compound & system & functional & remark & 0 K thermochemical threshold energy [eV] \\
\hline
gas-phase ion-pair formation e⁻ + α-terpinene → C9H13⁺ (SMILES C[CH]C1=CC=C(C)CC1) + CH3⁻ + e⁻ & parent molecule: 1-isopropyl-4-methyl-1,3-cyclohexadiene & PBE0-D3(BJ)//ωB97X-D3(BJ) & not checked against measurements & 8.99 \\